First-principles data

With r2SCAN, we obtain for NaY(SeO4)2 (space group I-4) an ionisation energy of a hydrogen-like donor of 112.57 meV, an orbit radius of a donor electron in the hydrogenic model of 6.5 Å and an effective static dielectric constant seen by a point charge of 10.4.
Calculations on Ca4GeN4 (space group P21/c) with r2SCAN yield an ionisation energy of a hydrogen-like donor of 28.4 meV, an orbit radius of a donor electron in the hydrogenic model of 16.7 Å and an effective static dielectric constant seen by a point charge of 15.0.
With r²SCAN+rVV10, we obtain for GaAlSb₂ (space group R3m) an ionisation energy of a hydrogen-like donor of 4.8 meV, an orbit radius of a donor electron in the hydrogenic model of 109.7 Å and an effective static dielectric constant seen by a point charge of 13.7.
With r2SCAN, we obtain for YIn3N4 (space group Cm) an ionisation energy of a hydrogen-like donor of 9.9 meV, an orbit radius of a donor electron in the hydrogenic model of 57.5 Å and an effective static dielectric constant seen by a point charge of 12.7.